Simulation summary

formula	symmetry	system	method	remark	result
Zn8AlGa	C2/m	-	HSE06	doubtful: it relaxed to a cell whose proportions differ from the given one's by over 8%	atomic volume 15.6 Å³/atom
Ru2Ni	Cmcm	(001) surface, 10.5 Å film	r²SCAN	-	surface energy 2.54 J m⁻²
GaB4As5 (100)	Imm2, orthorhombic	d_slab = 6.9 Å	LAK	doubtful: it includes the strain energy of another functional's geometry	surface energy 1.09 J m⁻²
Cd6S4SeTe	P1, triclinic	indium replacing cadmium (In_{Cd}) (next to 2 S, 1 Se and 1 Te), substitution level 1/12	r²SCAN	-	ΔE_sub 0.93 eV
RbCdInI6	P312, trigonal	-	r²SCAN	-	atomic volume 46.0 Å³/atom
BaCuBiTe3	P21/m	-	PET-OMat-S+D3(BJ) (machine-learned potential)	-	incompressibility 32 GPa
ZrRu2Si2	I4/mmm, tetragonal	-	r²SCAN+D3(BJ)-ATM	-	N(E) within ~0.4 eV of EF 0.395 states/eV per atom
Ca2CoPtN	P4/mmm, tetragonal	-	r²SCAN+rVV10	doubtful: a missing or small moment may come from starting with too little spin, or none	N(E) within ~0.4 eV of EF 0.482 states/eV per atom
Ni8CuAu	C2/m	-	PBEsol+SOC	-	total magnetic moment per atom 0.43 Bohr magnetons per atom
Zr2MoSi6	C222, orthorhombic	neutral silicon vacancy defect (Vac_{Si}) (next to 3 Mo, 5 Si and 2 Zr), supercell of 36 atoms	PBEsol	-	N(E) within ~0.4 eV of EF 0.366 states/eV per atom
Ca2Ir4ZnGa3	P-4m2	neutral Ga-on-Ir antisite (site 3 of 3), 30-atom cell	HSE06	-	N(E) within ~0.4 eV of EF 0.323 states/eV per atom
TaAl	P63/mmc	-	PBEsol	-	N(E) within ~0.2 eV of EF 0.480 states/eV per atom; average Fermi velocity 5.932 10⁵ m/s
Ag10Te4SeS	C2, monoclinic	-	OFR2	doubtful: it includes the strain energy of another functional's geometry	alloy formation enthalpy from the C2/c parent compounds Ag5Te2Se and Ag5Te2S 0.005 meV per atom
rubidium hafnium chloride (Rb2HfCl6)	-	(10-11) slab, approx. thickness: 12 Å, orientation: {111} (parent cubic basis)	r²SCAN	-	computed direct band gap 4.708 eV
Mn3Ge	Pm-3m	(311) surface, 4.3 Å film	optPBE-vdW	doubtful: it includes the strain energy of another functional's geometry	surface energy 1.84 J m⁻²
radium telluride (RaTe)	Fm-3m, cubic	(110) surface, d_slab = 12.6 Å	LAK	-	E_vac − E_VBM 3.98 eV
Ge9Si5	Cm	neutral Ge vacancy (site 3 of 9), 42-atom cell	r²SCAN	-	avg. 1NN radial relaxation around the defect (+ outward, − inward) -0.288 Å; greatest distance moved by any host atom 0.434 Å
SiN2 (001)	Pa-3, cubic	d_slab = 8.9 Å	HSE06	-	computed band gap 4.81 eV
K3ZrNb2O9	P-3m1	Ta substituting for Nb, 1 in 6	BEEF-vdW	doubtful: it includes the strain energy of another functional's geometry	ΔE_sub -0.65 eV
InGa3Se3S	Pm, monoclinic	nanosheet, 1L	HSE06+D3	-	energy of cleavage 0.19 J m⁻²
CaLu2O4	Fd-3m, cubic	neutral calcium on the lutetium site (Ca_{Lu}), pure-element reservoirs, 28-atom supercell	r²SCAN+rVV10	-	defect formation enthalpy ΔHf 4.13 eV
Mo3Co2N	P4_132, cubic	neutral molybdenum vacancy defect (Vac_{Mo}), supercell of 24 atoms	PBEsol+DMFT	-	max. long-lived d moment (PM state) 0.664 Bohr magnetons; instantaneous d-shell moment (maximum over sites) 1.782 Bohr magnetons
AgAuCuSn (11-20)	P3m1, trigonal	d_slab = 8.4 Å	PBEsol	-	vacuum work function 4.54 eV
Ta6Co12AsP11	P31m, trigonal	-	HSE06	-	N(E) within ~0.4 eV of EF 0.363 states/eV per atom